First-principles data

r²SCAN+rVV10 gives the reaction Si-Si + CH3OH → Si-OCH3 + H-Si of one molecule with one Si-Si bond in a-Si:H with 10 at.% H (H₁₂Si₁₀₈ model) (at one 2.47 Å bond picked for a low transition state, with the attacked Si bonded to 4 Si, and the leaving Si to 4 Si at angles of 102°, 104° and 135° to the bond, with the molecule beside it, before it reacts) (remark: a learned potential made the glass; other bonds change too) a Si(attacked)–Si(leaving) distance of 2.47 Å, a separation between the Si under attack and the incoming molecule's O of 3.81 Å, a distance between the attacking molecule's oxygen and the transferring hydrogen of 0.98 Å and a distance between the leaving Si and the transferred H of 3.04 Å.